Calculated properties

MgTeO₄ in Cmmm | r2SCAN+rVV10 | electron DOS mass: 0.33 mₑ | electron effective mass in the lightest direction: 0.27 mₑ | largest principal value of the conduction-band effective mass tensor: 0.50 mₑ | splitting between the lowest and next conduction bands at the conduction band minimum: 2.60 eV | hole density-of-states effective mass: 1.61 mₑ | m_h* along the lightest direction: 1.21 mₑ